DFT results

| crystal | symmetry | case | expt. | functional | remark | surface energy [J/m2] |
|---|---|---|---|---|---|---|
| ThCr2Si2-type BaPd$_2$As$_2$ (100) surface | No. 139 | 6.8 Å thin film | - | DFT (PBE) | - | 0.68 |
| MgScGaO4 | R3m | (11-20) surface, 5.0 Å film | - | SevenNet-0 (machine-learned potential) | - | 1.26 |
| Ga$_2$NAs (11$\bar{2}$0) surface | No. 156 | 5.4 Å thin film | - | RPBE | doubtful: it includes the strain energy of another functional's geometry | 0.19 |
| TlSe | I4/mcm | (101) surface, 10.3 Å film | - | DFT (PBE) | doubtful: it includes the strain energy of another functional's geometry | 0.25 |
| lead zirconium titanium oxide Pb$_2$ZrTiO$_6$ | No. 38 | (010) surface plane, 12.0 Å thin film | - | MACE-MPA-0+D3(BJ) (machine-learned potential) | - | 1.01 |
| iron cobalt silicide FeCoSi$_2$ | No. 4 | (100) surface plane, 4.4 Å thin film | - | DFT (r2SCAN) | doubtful: it includes the strain energy of another functional's geometry | 2.13 |
| gallium aluminum phosphide Ga$_3$Al$_2$P$_5$ | No. 160 | (11$\bar{2}$0) surface plane, 7.7 Å thin film | - | PBE+D3 | doubtful: it includes the strain energy of another functional's geometry | 1.02 |
| titanium niobium oxide TiNbO$_4$ | No. 119 | (100) surface plane, 5.9 Å thin film | - | WC | doubtful: it includes the strain energy of another functional's geometry | 0.80 |
| hafnium niobium carbide HfNbC$_2$ | No. 123 | (110) surface plane, 4.6 Å thin film | - | DFT (LDA) | doubtful: it includes the strain energy of another functional's geometry | 2.15 |
| zinc tin oxide ZnSnO$_3$ | No. 12 | (001) surface plane, 11.8 Å thin film | - | rigid-ion Morse (force field) | - | 1.06 |
| intermetallic CrFe$_4$ (100) surface | No. 12 | 11.4 Å thin film | - | DFT (PBEsol) | - | 3.02 |
| CoAuCuIn | F-43m | (110) surface, 4.3 Å film | - | MACE-MPA-0 (machine-learned potential) | - | 0.84 |
| CaSO$_4$ (110) surface | No. 216 | 9.0 Å thin film | - | DFT (r2SCAN) | doubtful: it includes the strain energy of another functional's geometry | 0.43 |
| MgScAlO4 | R3m | (11-20) surface, 6.5 Å film | - | DFT (PBE) | - | 1.14 |
| rhombohedral YOF (0001) surface | No. 166 | 12.5 Å thin film | - | DFT (PBE) | - | 1.05 |
| rutile GeO$_2$ (100) surface | No. 136 | 20.1 Å thin film | - | SCAN | doubtful: it includes the strain energy of another functional's geometry | 1.27 |
| intermetallic VPtNi (100) surface | No. 44 | 5.3 Å thin film | - | DFT (PBEsol) | - | 2.77 |
| omega-phase Ti (10$\bar{1}$0) surface | - | 16.7 Å thin film | Ti (phase not stated): mean surface energy 1.7 J/m² (high temperature, printed temperature unit doubtful) | DFT (PBE) | - | 2.09 |
| niobium tungsten silicide NbWSi$_4$ | No. 12 | (100) surface plane, 12.0 Å thin film | - | PET-OMAD-S (machine-learned potential) | - | 2.14 |
| magnesium zinc selenide MgZnSe$_2$ | No. 156 | (11$\bar{2}$0) surface plane, 6.2 Å thin film | - | DFT (PBE) | - | 0.35 |
| scandium indium nitride ScInN$_2$ | No. 123 | (110) surface plane, 11.4 Å thin film | - | DFT (PBEsol) | - | 1.04 |
| IrCoSi2 | P21 | (001) surface, 4.6 Å film | - | DFT (PBEsol) | - | 1.79 |
| intermetallic VW$_3$ (010) surface | No. 65 | 8.9 Å thin film | - | PET-MAD-S 1.6 (machine-learned potential) | - | 3.44 |
| cubic K$_2$PtBr$_6$ (111) surface | - | 18.3 Å thin film | - | PET-OMat-S (machine-learned potential) | - | 0.04 |